Computed values

Cu₃Mo₃Pt₂ in P4̄m2, no. 115, point defect Ir_Pt (next to 8 Cu and 4 Mo), 1/8 substitution / vdW-DF3-opt1 / density of states within about 0.4 eV of the Fermi energy 0.684 states/eV per atom
rutile ruthenium dioxide, point defect Ag_Ru, 1/8 substitution / PBEsol / energy of substitution 2.55 eV
Cr₂GeSe₆V in R3, no. 146 / PBEsol / density of states within about 0.4 eV of the Fermi energy 0.460 states/eV per atom / spin polarization near EF 68.59 % / highest spin magnetic moment among all atomic sites 2.801 Bohr magnetons
Nb8Cu in Fmmm / HSE06 / density of states within about 0.4 eV of the Fermi energy 0.854 states/eV per atom
Nb6CN2, (10-10) film, about 9 Å thick (on the ordered crystal's own axes), with Ta for the outermost Nb / LDA / vacuum work function 4.05 eV
RbAuCdS2 in Pcca, neutral Au-on-Cd antisite, 40-atom cell / r2SCAN+D3(BJ) / cell spin magnetic moment 1 Bohr magnetons / highest spin magnetic moment among all atomic sites 0.216 Bohr magnetons
AgIn₂SnSr (100) surface in I4mm, no. 107, 6.9 Å thick film / HSE06 (remark: doubtful: it includes the strain energy of another functional's geometry) / surface energy 0.60 J m-2
rocksalt tantalum carbide in Fm3̄m, no. 225, point defect Al_Ta, doped with 6.25% aluminum / HSE06 / density of states within about 0.4 eV of the Fermi energy 0.276 states/eV per atom
AgBaPdSr in F4̄3m, no. 216 / LDA / density of states within about 0.4 eV of the Fermi energy 0.531 states/eV per atom
PdTa₂ (001) surface in Fmmm, no. 69, 12.8 Å thick film / r2SCAN / density of states within about 0.2 eV of the Fermi energy 0.945 states/eV per atom
O₅TaV in Pnma, no. 62, point defect Cr_V, 1/4 substitution / r2SCAN / cell spin magnetic moment 1 Bohr magnetons / highest spin magnetic moment among all atomic sites 0.767 Bohr magnetons
Pb₈SSe₃Te₄ in Pm, no. 6 / HSE06 / strong optical absorption onset E_onset at 10 μm⁻¹ 1.712 eV / reflectance R at λ = 589 nm 53.48 % / refractive index n (λ = 589 nm) 6.031 / extinction coefficient κ (λ = 589 nm) 1.555 / refractive index n (λ = 193 nm) 0.984 / extinction coefficient κ (λ = 193 nm) 1.438
TiIr2In in P4/mmm, (110) surface, 6.3 Å film / mBEEF / density of states within about 0.2 eV of the Fermi energy 0.870 states/eV per atom
Cl₂Se₁₂Y₂₁ in P1̄, no. 2, intermediate defect pair / r2SCAN+rVV10 / density of states within about 0.4 eV of the Fermi energy 0.667 states/eV per atom / pair interaction energy (negative = attractive) 0.075 eV
orthorhombic LuAP (001) surface, 5.1 Å thick film / HSEsol / valence band maximum below the vacuum level 6.86 eV
Ga₂Ir in P6̄2m, no. 189, neutral point defect V_Ga (12-fold site), 27-site supercell / r2SCAN / average displacement of first-nearest-neighbor atoms away from the defect site -0.063 Å / largest displacement magnitude among host-lattice atoms 0.185 Å
Nb₃Ti₄ in P2₁/m, no. 11, neutral point defect Ti_Nb (site 2 of 3), Nb-rich limit, 28-atom supercell / PBEsol / E_form -0.05 eV
Mg2Au9Ag in P4/mmm, neutral Ag vacancy, 48-atom cell, from the pure elements / OFR2 (remark: doubtful: it includes the strain energy of another functional's geometry) / E_form 0.67 eV
CrMo (110) surface in Pm3̄m, no. 221, 6.3 Å thick film / MACE-MPA-0 (machine-learned potential) / surface energy 2.74 J m-2
Rh2PdSi2 in P4/mbm, (100) surface, 13.8 Å film / HISS / vacuum work function 4.70 eV
MnGe2Cl6 in C2/m, neutral H interstitial, 27-atom cell / rev-vdW-DF2 / cell spin magnetic moment 14 Bohr magnetons / highest spin magnetic moment among all atomic sites 4.393 Bohr magnetons
Hf₂Ta₃ in C2/m, no. 12 / r2SCAN / density of states within about 0.2 eV of the Fermi energy 1.110 states/eV per atom
Br₃FrRb₂ (101̄0) surface in P3̄m1, no. 164, 8.6 Å thick film / PBEsol / surface energy 0.28 J m-2
CaF2 in Fm-3m, Nb substituting for Ca, 5% Nb / mTASK (remark: doubtful: a missing or small moment may come from starting with too little spin, or none) / cell spin magnetic moment 1 Bohr magnetons / highest spin magnetic moment among all atomic sites 0.810 Bohr magnetons
AlHf₆Mo (100) surface in I4/mmm, no. 139, 11.3 Å thick film / HSE06 / vacuum work function 4.06 eV
Al₃IrNb₂ in P6₃/mmc, no. 194 / PBEsol / V/N 15.3 Å³ per atom
GeSi₂ (001) surface in Pmna, no. 53, H-capped slab of thickness 5.5 Å / sX-LDA / valence band maximum below the vacuum level 5.46 eV
elpasolite CrF₆NaRb₂, point defect Ba_Rb, 1/6 substitution / PBEsol / calculated largest energy gap near the Fermi level 1.715 eV / calculated energy gap between occupied and unoccupied states 0.000 eV
CoV (101̄0) surface in P6₃/mmc, no. 194, 8.1 Å thick film / PBEsol / vacuum work function 4.55 eV
Ir₂RhTe₆ in C2/m, no. 12, point defect Bi_Te (next to 3 Ir), doped with 8.33% bismuth / HSE06 / density of states within about 0.4 eV of the Fermi energy 0.230 states/eV per atom
Cd₂Mg₂STe₃ in Cm, no. 8 / HSE06 / calculated Eg 1.89 eV
AsNi₃S, thin film exposing the (010) face, ca. 13 Å thick, in the ordered crystal's own setting, outermost S sites occupied by Se / HSE06 / vacuum work function 4.83 eV